Calculated properties

Task: estimate the DFT (LDA) result for a neutral Cd-on-Te antisite (next to 4 Hg) in CdHg2Te3 (P3m1) (24-atom cell, from the pure elements) (remark: doubtful: it includes the strain energy of another functional's geometry).
Answer: formation enthalpy 1.58 eV

Q: What does DFT (PBE) give for the neutral Al self-interstitial in ordered Ga0.5Al0.5N (P3m1) (+1.6% biaxial (0001) strain, 32-atom supercell, elemental reference states) (remark: doubtful: it includes the strain energy of another functional's geometry)?
A: The formation enthalpy is 9.04 eV.

Q: What does PET-MAD-S 1.6 (machine-learned potential) give for a neutral missing Se atom (site 1 of 3) in NbWSSe3 (P3m1) (24 atoms per supercell, pure elements as reference) (remark: doubtful: it includes the strain energy of another functional's geometry)?
A: The formation enthalpy is 2.41 eV.

Task: estimate the DFT (PBEsol) result for a neutral missing Nb atom in Nb-W compound NbW4 (I4/mmm) (Nb-rich environment, 25 atoms per supercell).
Answer: formation enthalpy 4.88 eV

Task: estimate the revTPSS result for a neutral Sc-on-Y antisite (site 2 of 2) in YScAlN3 (P1) (24-atom cell, from the pure elements) (remark: doubtful: it includes the strain energy of another functional's geometry).
Answer: formation enthalpy -0.76 eV

Q: What does DFT (PBEsol) give for a neutral Zr-on-Hf antisite defect (site 2 of 2) in ordered Hf0.75Zr0.25O2 (P-4m2) (48 atoms per supercell, pure elements as reference)?
A: The formation enthalpy is 0.07 eV.

Q: What does DFT (PBEsol) give for neutral Cu at an interstitial site in trigonal Li2ZrF6 (27 atoms per supercell, pure elements as reference)?
A: The formation enthalpy is 4.94 eV.

Task: estimate the PET-OMat-S (machine-learned potential) result for a neutral Li-on-Na antisite defect (site 2 of 2) in Na2LiGaAs2 (sodium lithium gallium arsenide) (Cmce) (24 atoms per supercell, pure elements as reference).
Answer: formation enthalpy 0.05 eV